Calculated properties

Task: estimate the transition-state theory with Eckart tunneling on CCSD(T)//ωB97X-D3(BJ) result for the protonolysis reaction SnCl2I2(g) + HI(g) → SnClI3(g) + HCl(g) (remark: the same calculation in ωB97M-V missed its lab check on rates; its basis overbinds saddles with such heavy atoms, so the barrier is probably too low).
Answer: decadic logarithm of the reaction rate constant in cm³ per molecule per second at 100 °C in the high-pressure limit -24.6, decadic logarithm of the reaction rate constant in cm³ per molecule per second at 200 °C in the high-pressure limit -22.3, decadic logarithm of the reaction rate constant in cm³ per molecule per second at 300 °C in the high-pressure limit -20.8 and decadic logarithm of the reaction rate constant in cm³ per molecule per second at 400 °C in the high-pressure limit -19.7

Q: What does transition-state theory with Eckart tunneling on ωB97M-V//ωB97X-D3(BJ) give for the gas-phase oxygen atom transfer reaction CuI + N2O → CuOI + N2 (remark: this method missed its lab check on rates; spin-contaminated; a lower saddle may exist; needs a change of spin, so may be far slower; a far lower saddle may exist)?
A: The log10 of the high-pressure rate constant k_∞ (cm³ molecule⁻¹ s⁻¹) on the singlet potential energy surface at T = 100 °C is -28.3, the log10 of the high-pressure rate constant k_∞ (cm³ molecule⁻¹ s⁻¹) on the singlet potential energy surface at T = 200 °C is -24.8, the log10 of the high-pressure rate constant k_∞ (cm³ molecule⁻¹ s⁻¹) on the singlet potential energy surface at T = 300 °C is -22.6 and the log10 of the high-pressure rate constant k_∞ (cm³ molecule⁻¹ s⁻¹) on the singlet potential energy surface at T = 400 °C is -21.0.